Simulation summary

Ti5Mn4Au (P4/mmm), neutral Au vacancy, Au-rich; r2SCAN meta-GGA; formation energy: 1.64 eV
tetragonal GaRh5Mg2B2 (P4/mbm, tetragonal), neutral V(Mg), Mg-rich; r2SCAN meta-GGA; formation energy: 2.94 eV